Task: estimate the RPBE//rev-vdW-DF2 result for the reaction Mo(C6H6)2* → Mo(cyclo[CCHCHCHCHCH])(C6H6)* + H* on Mo(110) precovered with 9.1 NH per nm² (periodic surface cell of 1.75 square nanometres) (remark: the layer rearranges into a higher form than its reference, and a lower one may exist; the barrier may be too high, as the path starts above the reactants' lowest state; the reactant is unbound in this method, so this means little).
Answer: activation barrier from the adsorbed reactant 0.96 eV

Task: estimate the r2SCAN meta-GGA result for an O atom (bonded to 1 In, 1 Ga and 1 Zn; 2.58 Å from the defect) at an O vacancy holding one H (charge +1; as H on metal; the missing O was bonded to 2 In and 2 Zn; nearest metals Zn at 1.8 Å, Zn at 1.8 Å, In at 2.6 Å, In at 2.7 Å and Ga at 2.8 Å) in InGaZnO$_{4}$ quenched into the amorphous state at 270 K ps⁻¹ (remark: not checked against measurements; a learned potential made the glass; without the cell's charged background, about 0.2 eV higher per unit of positive charge; with the core hole its sign may differ).
Answer: initial-state O 1s binding-energy shift (relative to its element's mean in the defect-free film) 0.00 eV and initial-state O 1s binding-energy shift (relative to the same atom without the defect) 0.17 eV